DFT results

crystal & symmetry & case & theory & remark & result \\
\hline
amorphous indium gallium zinc oxide with an atomic ratio of In:Ga:Zn = 1:3:2 & - & In atom (neighbours O at 2.05, 2.06, 2.08 and 2.11 Å; nearest metal Zn at 3.10 Å; 3.49 Å from the defect) at interstitial H (charge +1; as a hydroxyl; nearest metals Zn at 2.5 Å, In at 2.7 Å, Zn at 2.8 Å, Ga at 3.0 Å and Zn at 3.0 Å) & r2SCAN ΔSCF & not checked against measurements; a learned potential made the glass; without the cell's charged background, about 0.2 eV higher per unit of positive charge & In 3d chemical shift in binding energy, referenced to the average of all In sites in the defect-free film 0.04 eV \\
reaction Al(N(CH3)2)Cl2* → AlCl2* + N(CH3)2* on Al-terminated θ-CuAl2(001) & - & - & r2SCAN+rVV10//rev-vdW-DF2 & this method puts whole depositions too far uphill & reaction energy relative to isolated adsorbed species, without coadsorbate interactions 0.51 eV \\
amorphous InGaZnO$_{4}$ cooled from the melt at 270 K/ps & - & O atom (bonded to 2 In and 2 Zn; 3.97 Å from the defect) at interstitial H (charge -1; as a hydroxyl; nearest metals Ga at 2.4 Å, In at 2.5 Å, Zn at 2.6 Å, In at 2.7 Å and Zn at 2.7 Å) & LAK on r2SCAN geometries & such values missed their lab check; a learned potential made the glass; it may ionize in a larger cell; metals trap two of the electrons, and in HSE06 such forms are almost never as stable as charge +1; includes a lasting rearrangement of the glass & electric quadrupole coupling constant C_Q of the O-17 nucleus 2.34 MHz \\
alpha-quartz SiO2 & P3221 & B on Si's site next to interstitial Cu, charge +1, spin 1/2, about C1 symmetry, nucleus: Si with 4 O at 1.60 to 1.66 Å, 3.4 Å from the atom with the most spin & hybrid DFT (HSE06) & - & local spin population from Voronoi analysis 0.003 electrons; integrated s spin density inside the atomic PAW sphere 0.001 electrons; spin-up minus spin-down p occupation in the atom's PAW sphere 0.001 electrons; d-projected spin magnetization within the atom's PAW sphere 0.001 electrons \\
a-InGaZnO (In:Ga:Zn = 3:2:1) with one O atom replaced by F & - & for E$_{F}$ at the conduction band minimum and ½F$_{2}$ and ½O$_{2}$ reservoirs, at the oxygen site formerly bound to gallium at 1.86 and 1.95 Å and indium at 2.15 Å & DFT (r2SCAN) & a learned potential made the glass; not checked against measurements; one site in one model & defect formation energy, q = -1 1.07 eV \\
gaseous InH(NEtMe) & - & name: (ethylmethylamido)hydridoindium & ωB97M-V//ωB97X-D3(BJ) & - & In 5p component of the MO hosting the attached electron after geometry relaxation of the anion 44 %; In 5s component of the MO hosting the attached electron after geometry relaxation of the anion 31 %; H 1s component of the MO hosting the attached electron after geometry relaxation of the anion 17 %; root-mean-square orbital radius r$_{rms}$ of the excess electron (relaxed anion) 2.1 Å \\
4H-SiC & P6$_{3}$mc, hexagonal & Rh$_{\mathrm{i}}$, total magnetic moment 2 μB for q = +1 and 1 μB for q = 0, metastable configuration at q = 0 & HISS & the spin is unsure; such values missed their lab check & vertical emission energy for radiative capture of an electron by the defect in charge state +1 0.54 eV; vertical absorption energy for exciting an electron from the defect at charge 0 to the conduction band 2.87 eV; vertical PL energy, valence band hole captured by the defect at q = 0 0.81 eV; vertical absorption energy for exciting a valence band electron to the defect at charge +1 3.14 eV \\
amorphous In2O3 & - & - & DFT (r2SCAN) & a learned potential made the glass & share of linked metal-oxygen polyhedra that share a corner 68 %; share of linked metal-oxygen polyhedra that share an edge 31 %; share of linked metal-oxygen polyhedra that share a face 1 % \\
sapphire (Al$_{2}$O$_{3}$) & - & (H$_{\mathrm{i}}$ + Mg$_{\mathrm{Al}}$) complex, charge +2, spin 1, about C1 symmetry, nucleus: O with 4 Al at 1.88 to 2.03 Å, 4.47 Å from the atom with the most spin & hybrid DFT (HSE06) & - & isotropic ¹⁷O hyperfine constant A$_{iso}$ -11.9 MHz; b(¹⁷O) in A∥ = a + 2b -13.6 MHz; nuclear quadrupole coupling constant of ¹⁷O -1.08 MHz; quadrupolar asymmetry parameter η$_{Q}$ 0.87; local spin population from Voronoi analysis 0.156 electrons; integrated s spin density inside the atomic PAW sphere 0.004 electrons \\
bare Mo(110) versus amorphous SiO2 with 4.1 OH per nm² & - & initial uptake of tris(tert-butoxy)(hydroxy)silane with no inhibitor, precursor at 10 Pa & transition-state theory on rev-vdW-DF2//r2SCAN+rVV10 (no better than guessing on published processes) & this method missed its lab check on sticking probabilities; first steps on ideal surfaces, not a film's selectivity; one patch of a glass that a learned potential made; the limits are for a further step that takes 1 s or no time; the slab has a lower form; this approach missed its lab check on selectivity & lower bound on the base-10 logarithm of the uptake rate on Mo(110) relative to SiO$_{2}$ at 150 °C 0.0; lower bound on the base-10 logarithm of the uptake rate on Mo(110) relative to SiO$_{2}$ at 250 °C 5.5; lower bound on the base-10 logarithm of the uptake rate on Mo(110) relative to SiO$_{2}$ at 350 °C 5.8; upper limit of the common logarithm of the uptake rate on Mo(110) divided by that on SiO$_{2}$, 150 °C 5.4; upper limit of the common logarithm of the uptake rate on Mo(110) divided by that on SiO$_{2}$, 250 °C 7.8; upper limit of the common logarithm of the uptake rate on Mo(110) divided by that on SiO$_{2}$, 350 °C 7.7 \\
a-SiBCN (8 at.% H, Si$_{28}$B$_{24}$N$_{54}$C$_{8}$H$_{10}$ supercell) & - & one CO molecule, at the bottleneck of one simulation cell, in a ring of 8 Si, 3 B and 11 N atoms, centered 2 Å from the nearest atom of the unperturbed glass, shortest contact O–H 2.20 Å & r2SCAN+rVV10 & the glass is a bond-switching model; for the intact gas, which may also react with the glass & jump distance 6.1 Å; maximum net displacement of a glass atom in the jump over the barrier 0.1 Å; migration energy E$_{m}$ for that individual jump from its shallower side, computed with coarser settings 1.38 eV; hopping barrier for that one jump from its deeper minimum, using coarser settings 1.42 eV \\
gaseous GaH2(PH3) & - & name: dihydrido(phosphine)gallium & ωB97M-V//ωB97X-D3(BJ) & not checked against measurements & vertical ionization energy 6.69 eV; IP_ad 5.88 eV; electron affinity (vertical) 0.45 eV; AEA 1.00 eV; vertical photodetachment energy of the anion 1.34 eV \\
monoclinic HfO$_{2}$ & - & Ni$_{\mathrm{Hf}}$, charge 0, spin 1, about C1 symmetry, nucleus: Hf with 7 O at 2.03 to 2.21 Å, 4.11 Å from the atom with the most spin & hybrid DFT (HSE06) & hardly checked against measurements for such a metal; the ground state is unsure; the isotropic part lacks core polarization & A$_{iso}$(¹⁷⁷Hf) -8.04 MHz; axial part (A∥ − A$_{iso}$)/2 of the ¹⁷⁷Hf hyperfine tensor -0.25 MHz \\
Mo(110) with half a monolayer of O adsorbed at three-fold hollows in a (2×1) pattern & - & surface Mo atom (bonded to O, H and 10 Mo; 1.2 Å below the adsorbate-free surface's top heavy atom) beside the adsorbed product of the step MeOH → OMe* + H* (MeOH dissociates at a bond to H), adsorbed at a surface density of 0.89 × 10¹⁴ per cm² & r2SCAN on r2SCAN+rVV10 geometries & the product may have lower forms & Bader effective charge of molybdenum in the ground state 0.47 e; Bader atomic charge q(Mo) in the core-hole final state, hole charge counted 0.02 e \\
F$_{2}$ adsorption on OH- and H-covered Si(100)-2×1, one OH and one H per dimer, all OH on the same side of the row & - & coverage 0.85 per nm², reacted: split into 2 × F (on Si), 1 F-F bond opened & r2SCAN+rVV10 in VASP & not checked against measurements & energy change on reactive adsorption of the gas-phase molecule (negative if exothermic) -8.17 eV \\
gaseous [AlEt3]2 & - & - & PBE0-D3(BJ) & - & molecular dipole 0.75 D; HOMO level -6.75 eV; calculated HOMO-LUMO separation 6.46 eV; E$_{ZPE}$ 1026.3 kJ/mol; S° at T = 298 K 654 J/(mol K); harmonic wavenumber of the most intense infrared absorption 3084 cm^-1 \\
single Na atom on freestanding pristine monolayer TiS$_{2}$ in the 1T phase & - & - & r2SCAN+rVV10 & not checked against measurements & through-sheet diffusion barrier from where the atom lands 4.49 eV \\
B2 ScCd & - & - & PBEsol + Boltzmann transport with electron-phonon scattering & the same calculation in r2SCAN missed its lab check & electron-phonon resistivity ρ$_{e}$-ph at T = 295 K 21.2 uOhm cm; electron mean free path λ at 295 K, from the ρλ product and the phonon-limited resistivity 5.32 nm \\
otherwise H-covered Ge(001)-2×1 & - & reaction SnH4(g) → SnH3* + H* (dissociative adsorption) at the two atoms of one dimer (bare Ge and bare Ge), 2.56 nm² cell & transition-state theory on rev-vdW-DF2//r2SCAN+rVV10 & r2SCAN+rVV10 missed its lab check on barriers & lg(r/s⁻¹) per free surface site, gas → TS, 1 Torr, 300 °C 3.4; lg(r/s⁻¹) per free surface site, gas → TS, 1 Torr, 400 °C 3.3; lg(r/s⁻¹) per free surface site, gas → TS, 1 Torr, 500 °C 3.2; log10 k (s⁻¹) for barrier crossing from the adsorbed state, 300 °C 10.1; log10 k (s⁻¹) for barrier crossing from the adsorbed state, 400 °C 10.5; log10 k (s⁻¹) for barrier crossing from the adsorbed state, 500 °C 10.7 \\
gaseous Mo(CO)2⁺ & - & sextet, cation of: dicarbonylmolybdenum & PBE0-D3(BJ)//ωB97X-D3(BJ) & the doublet is spin-contaminated, so the true gap may differ much & electronic energy of the doublet state relative to the sextet state 0.53 eV \\
amorphous indium gallium zinc oxide with an atomic ratio of In:Ga:Zn = 3:1:2 & - & O atom (of a hydroxyl; neighbours Zn at 2.09 Å (which has 4 O), In at 2.20 Å (5 O), In at 2.33 Å (6 O); H at 0.984 Å; 0.98 Å from the defect) at interstitial H (charge -1; as a hydroxyl; nearest metals Zn at 2.3 Å, Zn at 2.5 Å, In at 2.8 Å, In at 2.8 Å and Zn at 2.9 Å) & HSE06 ΔSCF on r2SCAN geometries & a learned potential made the glass; it may ionize in a larger cell; metals trap two of the electrons, and in HSE06 such forms are almost never as stable as charge +1; without the cell's charged background, about 0.2 eV higher per unit of positive charge & O 1s chemical shift in binding energy, referenced to the average of all O sites in the defect-free film 2.01 eV \\
gas-phase reaction GeCl3(O2CH) → GeHCl3 + CO2 & - & - & transition-state theory on ωB97M(2)//PBE0-D3(BJ) & not checked against measurements & common logarithm of the unimolecular rate coefficient in the high-pressure limit (s⁻¹), 200 °C -10.3; common logarithm of the unimolecular rate coefficient in the high-pressure limit (s⁻¹), 300 °C -6.2; common logarithm of the unimolecular rate coefficient in the high-pressure limit (s⁻¹), 400 °C -3.3 \\
clean Si(001)-2×1, with its top layer of Ge & - & neutral In atom on Si's site, 2.36 nm² cell & HSE06-D3(BJ)//r2SCAN+rVV10 & r2SCAN+rVV10 missed its lab check; includes a rearrangement of the surface; may include the trapping of the dopant's carrier & fourth-layer segregation energy under a dimer row, referenced to the ninth layer, negative if favourable -0.42 eV \\
gaseous Ru(EtCp)Et(CO) & - & name: carbonyl(ethyl)(ethylcyclopentadienyl)ruthenium & B2GP-PLYP-D3(BJ)//ωB97X-D3(BJ) & not checked against measurements & vertical ionization energy 7.56 eV; IP_ad 7.03 eV; adiabatic electron affinity EA_ad (anion undergoes rearrangement) 0.66 eV; vertical detachment energy of the isomerized anion 1.75 eV \\
ZrIrSi & Pnma & r2SCAN structure, axes b < a < c & hybrid DFT (HSE06) & - & Sharvin conductance per unit area through the (001) plane 0.425 ×10¹⁵ S/m²; Sharvin conductance per unit area through the (100) plane 0.321 ×10¹⁵ S/m²; Sharvin conductance per unit area through the (010) plane 0.407 ×10¹⁵ S/m²; Sharvin conductance per unit area through the (110) plane 0.371 ×10¹⁵ S/m²; Sharvin conductance per unit area through the (101) plane 0.395 ×10¹⁵ S/m²; Sharvin conductance per unit area through the (011) plane 0.422 ×10¹⁵ S/m² \\
InGaZnO4 (R3m) with W on 11.1% of the Zn sites (1.4×10²¹ cm⁻³) & - & crystal with Ga and Zn in separate layers, periodic array of neutral dopants, at the undoped r2SCAN lattice, site symmetry m, no spin-orbit coupling & LAK on r2SCAN geometries & the same calculation in HSE06 missed its lab check & Fermi energy referenced to the VBM 3.932 eV; upward shift of the absorption onset energy 1.954 eV; electron optical mass 0.627 m0; plasma energy E$_{p}$ without background dielectric screening 2.45 eV \\
reaction Ru(EtCp)(dmpd)* → Ru(cyclo[C(CH2CH2)CHCHCHCH])(dmpd)* + H* on Ru(10-11) & - & dmpd: 2,4-dimethylpentadienyl & harmonic transition-state theory on r2SCAN+rVV10//rev-vdW-DF2 & the same calculation in rev-vdW-DF2 missed its lab check on barriers & decadic logarithm of the forward rate coefficient in s⁻¹ at 200 °C 4.8; decadic logarithm of the forward rate coefficient in s⁻¹ at 300 °C 6.1; decadic logarithm of the forward rate coefficient in s⁻¹ at 400 °C 7.0; common logarithm of the rate constant of the back reaction in s⁻¹ per site, at 300 °C and unit coverages -27.3; log10 of the reactive sticking coefficient at 300 °C 0.0 \\
wurtzite AlN with Mg on 8.33% of the cation sites and Hf on 8.33% of the cation sites & - & (0001) film at +1% biaxial strain, one quasi-random Al40Mg4Hf4N48 cell & DFT (LDA) & the same calculation in r2SCAN+rVV10 missed its lab check & high-frequency dielectric constant perpendicular to the c axis 4.82; ion-clamped dielectric constant parallel to c 5.11 \\
NH$_{2}$/NH$_{3}$-terminated AlN(0001) (3:1, one adsorbate on each top Al atom) & - & surface Al atom (bonded to 4 N; 1.8 Å below the surface's top heavy atom; one of 12 alike) & r2SCAN on r2SCAN+rVV10 geometries & the slab has an unscreened polarization field & Bader effective charge of aluminum in the ground state 2.41 e; Bader atomic charge q(Al) in the core-hole final state, hole charge counted 2.71 e; initial-state ΔBE(Al 2p3/2) range across like atoms (max − min) 0.37 eV \\
a-TiO$_{2}$ slab with 4.1 surface OH per nm² & - & reaction C4H12NOSi* + H* → C4H13NOSi at a full inhibitor layer of bis(dimethylamino)dimethylsilane (bound by SiMe2(NMe2)2 + H* → SiC4H12N* + C2H7N; 2.0 per nm²), 1.46 nm² supercell & transition-state theory on optB88-vdW//r2SCAN+rVV10 & r2SCAN+rVV10 missed its lab check on layers' densities and losses; a higher saddle may lie on the way; one patch of a glass that a learned potential made & Arrhenius activation energy of the forward reaction at 250 °C 0.77 eV; log10 of the first-order rate constant of the forward reaction in s⁻¹ at 250 °C 4.5; log10 of the back-reaction rate constant in s⁻¹ at 250 °C 5.8 \\
reaction Si(OH)$_{3}$-SiH$_{3}$ + H2O (Si-Si cleavage, aqueous, Si cluster model) & - & 6 additional explicit water molecules, pure water, associative pathway, not the lowest one found & ωB97M-V/C-PCM//B3LYP-D4 & this method missed its lab check & Gibbs free energy barrier at 25 °C (largest rise from the reactants or any preceding minimum) 96.2 kJ/mol \\
coincidence interface of Cu(111) with β-Si3N4(0001) & - & 9:1 heterointerface supercell, azimuthal angle 0°, misfit strain of -0.3% and -0.3% accommodated in Si$_{3}$N$_{4}$ & r2SCAN+rVV10 & not checked against measurements; an idealized interface & cleavage energy within the Cu, with the interfacial Cu layer remaining attached 3.20 J m-2 \\